Task: estimate the r2SCAN result for intermetallic BaIrZnGa2 in P4/mmm.
Answer: R(450 nm) 45 %, R(550 nm) 43 %, R(633 nm) 41 % and R(650 nm) 42 %

Q: What does r2SCAN+rVV10 give for the rubidium silver protactinium selenide Rb2AgPa2Se6 in C2/m?
A: The local magnetic moment on Pa is 0.47 μB.

Task: estimate the r2SCAN result for intermetallic ScMnRh2 in P4/mmm.
Answer: magnetic polarization J 0.86 T and DOS spin polarization at EF 17 %

Task: estimate the r2SCAN result for intermetallic LaCuAu4Al2 in R-3m.
Answer: hyperbolic bandwidth 0.00 eV and mean interband ε″ (800–2500 nm) 43

Q: What does r2SCAN give for intermetallic Ti2Pd3 in Cmcm?
A: The R(450 nm) is 47 %, the R(550 nm) is 49 %, the R(633 nm) is 46 % and the R(650 nm) is 46 %.

Task: estimate the HSE06 result for the thallium zinc ruthenium chloride TlZnRuCl6 in P312.
Answer: calculated minimum direct band gap 1.89 eV

Q: What does r2SCAN+rVV10 give for Rb2U2HfSe6 in C2/m?
A: The size of the spin moment per uranium atom with spin-orbit interaction included is 2.41 μB.

Task: estimate the r2SCAN result for intermetallic V6IrGa in Pm-3.
Answer: unscreened Drude plasma energy 3.08 eV, lowest plasmon frequency 17.89 eV, plasmonic quality factor −ε1/ε2 at 633 nm 0.15, solar absorptance of an opaque sample 34 %, T_lum (film thickness 10 nm) 13 % and mean interband ε″ (800–2500 nm) 64

Q: What does r2SCAN+U give for the manganese chromium oxide MnCrO3 in P-1?
A: The first-neighbor distance r(Mn–O) is 1.89 Å and the first-neighbor distance r(Cr–O) is 1.95 Å.

Task: estimate the r2SCAN result for V4Ga3 in I4/mmm.
Answer: NN V–V separation 2.61 Å and first-neighbor distance r(V–Ga) 2.65 Å

Task: estimate the r2SCAN result for intermetallic LaPd4Sn2 in I4/mcm.
Answer: formation energy per atom -0.7 eV atom⁻¹

Q: What does r2SCAN give for the manganese nickel gallium carbide Mn2NiGaC in P4/mmm?
A: The maximum spin moment within an atomic sphere is 2.73 μB and the E(best non-AM order) − E(best AM order) is -142 meV per magnetic atom.

Q: What does HSE06 give for Ta2CTeS in P3m1?
A: The calculated electronic band gap is 0.0 eV.

Task: estimate the r2SCAN with spin–orbit coupling result for CoS2H in P2_1/m.
Answer: valence-band spin splitting 0.00 meV, valence-band spin-splitting coefficient α 0.00 eV Å, SOC-induced conduction-band spin splitting 0.00 meV and coefficient α of the linear-in-k spin splitting in the conduction band 0.00 eV Å

Task: estimate the r2SCAN+rVV10 result for Pb2Sn3Se6 in C2/m.
Answer: ε″ (interband, 0.5 eV) 12, ε″ (interband, 0.75 eV) 10, ε″ (interband, 1 eV) 10, ε″ (interband, 1.25 eV) 7.3, ε″ (interband, 1.5 eV) 7.4 and ε″ (interband, 2 eV) 13

Task: estimate the r2SCAN result for the strontium manganese iridium phosphide SrMnIrP2 in I-4m2.
Answer: single-crystal elastic constant C11 144 GPa, single-crystal elastic constant C12 24.5 GPa, single-crystal elastic constant C13 62.5 GPa, single-crystal elastic constant C33 96.5 GPa, single-crystal elastic constant C44 29.4 GPa and single-crystal elastic constant C66 42.0 GPa